Computed values

Formula; Symmetry; Method; Result
tetragonal LaRhAl3; I4mm, No. 107; DFT-r2SCAN; states at the Fermi level 0.60 per eV per atom
tetragonal ordered Hf0.5Ti0.5PdCuIn; P-4m2, No. 115; DFT-r2SCAN; "field gradient Vzz (Hf) -1.18 ×10²¹ V/m²; field gradient's asymmetry (Hf) 0.00; quadrupole coupling size (Hf) 95.8 MHz; highest NQR line (Hf) 20.5 MHz; field gradient Vzz (Ti) 0.53 ×10²¹ V/m²; field gradient's asymmetry (Ti) 0.00"
Zr2NbPt; Ama2; DFT-r2SCAN; states at the Fermi level 0.74 per eV per atom
perovskite cupric selenite; -; DFT-r2SCAN; "electron mass (along b) 0.89 m_e; electron mass (along c) 3.0 m_e; electron mass (along a) 3.9 m_e"